| formula | space group | system | theory | remark | result |
|---|---|---|---|---|---|
| hexagonal LuCuSn | P63mc | - | PBEsol | - | density of states within about 0.2 eV of the Fermi level 0.154 states/eV per atom; Drude plasma energy (mean over directions) 2.543 eV; Drude plasma energy (in the basal plane) 2.885 eV; Drude plasma energy (along c) 1.661 eV; resistivity times mean free path, ρλ (mean over directions) 48.12 10⁻¹⁶ Ω m²; resistivity times mean free path, ρλ (in the basal plane) 38.52 10⁻¹⁶ Ω m² |
| cubic LiPd2In | Fm-3m | - | HISS | - | density of states within about 0.2 eV of the Fermi level 0.335 states/eV per atom; mean Fermi velocity 9.570 10⁵ m/s |
| hexagonal ZrWC | P-62m | - | HSE06 | - | density of states within about 0.2 eV of the Fermi level 0.605 states/eV per atom |
| orthorhombic La2Ga3Ge | Pmm2 | - | r2SCAN+SOC | - | density of states within about 0.2 eV of the Fermi level 0.354 states/eV per atom |
| orthorhombic LaCeIr2Ga6 | Amm2 | - | HSE06 | - | density of states within about 0.2 eV of the Fermi level 0.586 states/eV per atom |
| monoclinic YScAg4 | C2/m | +1% equibiaxial strain in (010) | r2SCAN | - | density of states within about 0.2 eV of the Fermi level 0.387 states/eV per atom; energy relative to the unstrained cell 1.356 meV/atom; mean in-plane stress, positive in tension 1.118 GPa |
| trigonal HfVInN | P-3m1 | keeping the HfTiInN lattice | PBEsol | - | density of states within about 0.2 eV of the Fermi level 0.556 states/eV per atom |
| WFe2Ni | P4/mmm | at 2.5 GPa | LDA (VWN) | - | density of states within about 0.2 eV of the Fermi level 0.928 states/eV per atom; mean Fermi velocity 2.470 10⁵ m/s; spin polarisation near the Fermi level -22.45 %; largest spin moment on one atom 0.917 μB |
| tetragonal HgZnPb2Bi4 | I-4 | - | HSE06 | - | density of states within about 0.2 eV of the Fermi level 0.139 states/eV per atom |
| cubic Hf4N | Pm-3m | - | revTPSS | - | density of states within about 0.2 eV of the Fermi level 0.860 states/eV per atom |
| Ti2N2Se | P-3m1 | - | r2SCAN+rVV10 | - | density of states within about 0.2 eV of the Fermi level 0.127 states/eV per atom |
| tetragonal CaMgIn | P4/nmm | at a pressure of 2 GPa | LDA | doubtful | density of states within about 0.2 eV of the Fermi level 0.416 states/eV per atom |
| cubic Cu3BiSe4 | P-43m | - | LDA | - | density of states within about 0.2 eV of the Fermi level 0.575 states/eV per atom |
| orthorhombic W2CoRh | Pmm2 | - | AM05 | - | density of states within about 0.2 eV of the Fermi level 0.791 states/eV per atom; mean Fermi velocity 4.391 10⁵ m/s |
| orthorhombic ZrNi5 | Cmmm | +1.6% [010] uniaxial strain | LDA | - | density of states within about 0.2 eV of the Fermi level 0.959 states/eV per atom; energy relative to the unstrained cell 1.482 meV/atom; uniaxial stress, positive in tension 2.174 GPa |
| 211 MAX phase Ta2AlC | - | - | BEEF-vdW | - | density of states within about 0.2 eV of the Fermi level 0.343 states/eV per atom |
| P-Ti3AlC | - | - | LAK | - | density of states within about 0.2 eV of the Fermi level 0.583 states/eV per atom |
| monoclinic Ta2NbCN2 | Pm | - | r2SCAN | - | density of states within about 0.2 eV of the Fermi level 0.212 states/eV per atom; Drude plasma energy (mean over directions) 3.622 eV; resistivity times mean free path, ρλ (mean over directions) 20.70 10⁻¹⁶ Ω m² |
| trigonal NiCu3Mg2 | P-3m1 | keeping the NiCu3Al2 lattice | OFR2 | - | density of states within about 0.2 eV of the Fermi level 0.485 states/eV per atom |
| TaSiP2 | Amm2 | - | HSE06 | - | density of states within about 0.2 eV of the Fermi level 0.302 states/eV per atom; mean Fermi velocity 5.357 10⁵ m/s |
| hexagonal hafnium ditelluride (HfTe2) | P63mc | - | LAK | - | density of states within about 0.2 eV of the Fermi level 0.181 states/eV per atom |
| orthorhombic Ti2PtPd | Cmmm | - | r2SCAN+rVV10 | - | density of states within about 0.2 eV of the Fermi level 1.056 states/eV per atom; mean Fermi velocity 3.772 10⁵ m/s |
| cubic ScNbRu4 | F-43m | keeping the ScNbCo4 lattice | WC | - | density of states within about 0.2 eV of the Fermi level 0.932 states/eV per atom |
| cubic perovskite BaMoO3 | - | -3% [111] uniaxial strain | LAK | - | density of states within about 0.2 eV of the Fermi level 0.413 states/eV per atom; energy relative to the unstrained cell 9.413 meV/atom; uniaxial stress, positive in tension -7.249 GPa |